Simulation summary

When As2 B8 Bi3 P2 Sb1 (space group #6) is calculated with mBEEF (remark: doubtful: it includes the strain energy of another functional's geometry), the mixing energy relative to B4PAsSb2 and B4PAsBi2 in the R3m structure is 0.936 meV atom⁻¹.

When As1 B4 Bi1 P1 Sb1 (space group #6) is calculated with GGA-PBEsol, the mixing energy relative to B4PAsSb2 and B4PAsBi2 in the R3m structure is 2.370 meV atom⁻¹.